## β-silicon nitride, vanadium incorporated on the Si sublattice, net spin 1 μB at charge 0 and 2 μB at charge -1
HSE06 + one-dimensional multiphonon theory results
remark: other routes probably dominate; depends on where the coupling is taken; such values missed their lab check badly, and real capture can be far faster
direct multiphonon-emission cross section for valence-band hole capture at 300 K, q = -1: 1.2e-21 cm²
direct multiphonon-emission cross section for valence-band hole capture at 150 K, q = -1: 1.2e-21 cm²
direct multiphonon-emission cross section for valence-band hole capture at 450 K, q = -1: 2.5e-21 cm²
direct multiphonon hole capture coefficient at 300 K for the defect in charge state -1: 1.4e-14 cm³/s
thermal activation energy of σp near 300 K, hole capture by the defect in charge state -1: 0.03 eV

## wurtzite gallium(III) nitride, interstitial Pt, net spin 1 μB at charge +1 and 0 μB at charge 0
DD-r2SCAN + one-dimensional multiphonon theory with HSE06 coupling results
remark: other routes probably dominate; depends on where the coupling is taken; such values missed their lab check badly, and real capture can be far faster
σn (direct multiphonon, 300 K, q = +1): 4.3e-23 cm²

## monoclinic HfO2 (P21/c), Au on Hf's site, net spin 1 μB at charge -2 and 0 μB at charge -3
DD-r2SCAN + one-dimensional multiphonon theory with HSE06 coupling results
remark: it has rearranged away from the named sites; the carrier changes its orbital on the way; one vibration describes it poorly; such values missed their lab check badly, and real capture can be far faster
σn (direct multiphonon, 300 K, q = -2): 1.1e-23 cm²

## diamond cubic silicon (No. 227), complex of interstitial Ni and a S substitutional, net spin 1 μB at charge +1 and 0 μB at charge 0, in a metastable form at charge +1
r2SCAN + one-dimensional multiphonon theory with HSE06 coupling results
remark: it has rearranged away from the named sites; from an extrapolated curve; depends on where the coupling is taken; such values missed their lab check badly, and real capture can be far faster
direct multiphonon-emission cross section for valence-band hole capture at 300 K, q = 0: 6.7e-16 cm²

## 4H-silicon carbide, native C interstitial, net spin 1 μB at charge -1 and 0 μB at charge -2
HSE06 + one-dimensional multiphonon theory results
remark: such values missed their lab check badly, and real capture can be far faster
σn (direct multiphonon, 300 K, q = -1): 1.3e-16 cm²
σn (direct multiphonon, 150 K, q = -1): 3.9e-17 cm²
σn (direct multiphonon, 450 K, q = -1): 2e-16 cm²
direct multiphonon rate coefficient for electron capture at T = 300 K into the defect with initial charge q = -1: 2.5e-09 cm³/s
activation energy of the electron capture cross-section near 300 K, charge state -1: 0.03 eV

## InGaZnO4 (P2/m), Ag on Ga's site, with its cations ordered, net spin 1 μB at charge -1 and 0 μB at charge -2
HISS + one-dimensional multiphonon theory with HSE06 coupling results
remark: depends on where the coupling is taken; such values missed their lab check badly, and real capture can be far faster
σn (direct multiphonon, 300 K, q = -1): 5.5e-17 cm²

## beta-gallium(III) oxide (No. 12), Te incorporated on the O sublattice, on the O site with 3 Ga neighbours at a mean 1.91 Å, net spin 1 μB at charge +1 and 0 μB at charge 0
HISS + one-dimensional multiphonon theory with HSE06 coupling results
remark: one charge is never the lowest (negative U); other routes probably dominate; depends on where the coupling is taken; such values missed their lab check badly, and real capture can be far faster
σn (direct multiphonon, 300 K, q = +1): 3.6e-21 cm²

## alpha-quartz silicon dioxide (No. 154), Zn incorporated on the Si sublattice, net spin 1 μB at charge -1 and 0 μB at charge -2
r2SCAN + one-dimensional multiphonon theory with HSE06 coupling results
remark: from an extrapolated curve; other routes probably dominate; such values missed their lab check badly, and real capture can be far faster
direct multiphonon-emission cross section for valence-band hole capture at 300 K, q = -2: 3.3e-21 cm²